Simulation summary

When the (10-10) GaCa3Na3P4 surface (P63mc) (outermost layer Ca, subsurface 2 Na, from the bulk band edges) is calculated with HSE06, the electron affinity is 1.2 eV. When the (021) surface of CsDyCdTe3 (Cmcm) (ending in half a plane of Dy over Te, from the bulk band edges) is calculated with HSE06 (remark: 4f levels left out), the electron affinity is 2.0 eV. When the (111) tetrabromophosphonium tribromide surface (Pnma) (outermost layer Br, subsurface Br and 2 Br, from the bulk band edges) is calculated with r2SCAN+rVV10, the electron affinity is 4.6 eV. We ran r²SCAN on the (110) gadolinium titanate surface (C2/m) (outermost layer O, subsurface O and Gd, from the bulk band edges) and found that its electron affinity is 2.7 eV. We ran HSE06 on the (10-10) ordered Mg0.2Hg0.8S surface (P3m1) (outermost layer Mg2Hg3S5, subsurface Hg5S5, from the bulk band edges) and found that its electron affinity is 5.3 eV. When a (10-1) slab of ammonium heptafluoroprotactinate(V) (P21/c) (outermost layer F, subsurface F, from the bulk band edges) is calculated with r2SCAN+rVV10, the electron affinity is 4.7 eV. When the (0001) Ca5P3F surface (P63/mcm) (outermost layer half a plane of Ca2F, subsurface Ca3P3, from the bulk band edges) is calculated with HSE06, the electron affinity is 0.9 eV. When the (01-11) Ti3La6S14 surface (P3) (outermost layer half a plane of LaS, subsurface LaS and S, from the bulk band edges) is calculated with r²SCAN, the electron affinity is 2.9 eV. When the (001) ordered Zr0.75Ti0.25O2 surface (I-42m) (outermost layer 2 O, subsurface 2 Zr, from the bulk band edges) is calculated with HSE06, the electron affinity is 3.6 eV. When the (11-2) manganese thiophosphate surface (C2/m) (outermost layer S (out of PS), subsurface S, Mn, P (out of PS) and S, from the bulk band edges) is calculated with HSE06, the electron affinity is 3.5 eV. We ran HSE06 on a (010) slab of monoclinic lithium hexafluorotitanate(III) (outermost layer 3 Li, subsurface Li6F12, from the bulk band edges) and found that its electron affinity is 1.7 eV. When the (100) surface of Pb7SnTe8 (Fm-3m) (ending in Pb3SnTe4 over Pb4Te4, from the bulk band edges) is calculated with r2SCAN+rVV10, the electron affinity is 3.7 eV. When the (110) SnBe2GeP4 surface (I-4) (outermost layer P, subsurface BeSn, from the bulk band edges) is calculated with r²SCAN, the electron affinity is 4.2 eV. We ran HSE06 on the (111) C18H30CdN4O6S2 surface (P-1) (outermost layer 2 H, subsurface OH (out of OH2), H (out of OH2) and C, from the bulk band edges) and found that its electron affinity is 2.6 eV. We ran HSE06 on the (100) TiNi4GeO8 surface (F-43m) (outermost layer half a plane of Ni2O4, subsurface Ge, from the bulk band edges) and found that its electron affinity is 3.9 eV. We ran r²SCAN on the (001) surface of Bi6MgNb3O18 (P1) (ending in O over O and Nb2O, from the bulk band edges) and found that its electron affinity is 6.5 eV.